DFT results

hybrid DFT (HSE06) gives orthorhombic Al7Ir (space group Cmmm) a V/N of 15.1 Å3/atom. optB88-vdW gives monoclinic Ga2VTa (space group Pm) an electronic DOS in a window of about ±0.4 eV centered on the Fermi energy of 0.448 states/eV per atom. hybrid DFT (HSE06) gives tetragonal Ga2PN (space group P4/mmm) ((001)-plane biaxial strain: -1.2%) an electronic DOS in a window of about ±0.2 eV centered on the Fermi energy of 0.267 states/eV per atom, a mean carrier speed at the Fermi energy of 6.250 10⁵ m/s, a strain energy per atom of 3.540 meV atom⁻¹ and a mean in-plane stress (negative in compression) of -3.767 GPa. SCAN+rVV10 gives Cu2ZnIn2S5 (space group Cm) (remark: doubtful: it includes the strain energy of another functional's geometry) an E_form of -0.70 eV per atom. TM gives Y3Ga5O4 (space group C2) an electronic DOS in a window of about ±0.4 eV centered on the Fermi energy of 0.300 states/eV per atom. SevenNet-0 (machine-learned potential) predicts that tetragonal AlZnNi (space group P42/mmc) has a V/N of 15.0 Å3/atom. GFN1-xTB (tight binding) gives monoclinic gallium oxide ((010)-plane biaxial strain: -1.5%) a strain energy per atom of 3.924 meV atom⁻¹ and a mean in-plane stress (negative in compression) of -3.839 GPa. rev-vdW-DF2 predicts that trigonal antimony selenoiodide (space group P3m1) has a crystallographic density Dx of 5.548 g/cm3, a ⟨dNN⟩ of 2.941 Å, a unit-cell parameter a of 4.129 Å, a c of 6.641 Å and an average I-site bond length (3 nearest neighbors) of 3.196 Å. Measurements on SbSeI (Pnma) find a density of 5.88 g/cm³ (298 K, X-ray). DFT (PBEsol) gives Ta4SnC2As (space group P-6m2) a second-order elastic constant C33 of 312.1 GPa, a second-order elastic constant C44 of 132.2 GPa, an isotropic Poisson ratio (VRH) of 0.294, a longitudinal wave speed cL in a polycrystal of 5.018 km s⁻¹, a vt (polycrystal) of 2.710 km s⁻¹ and an elastic-constant Debye temperature TD of 367.9 K. MACE-MPA-0 (machine-learned potential) gives trigonal Ce2O2S (space group P-3m1) a lowest zone-center optical phonon frequency (negative if imaginary) of 100.4 cm⁻¹. DFT (r2SCAN) predicts that tetragonal Li7O2Cl3 (space group I4/mmm) has a V/N of 12.5 Å3/atom. rev-vdW-DF2 predicts that trigonal W4Ti2CN5 (space group P3m1) has a calculated bandgap energy of 0.00 eV.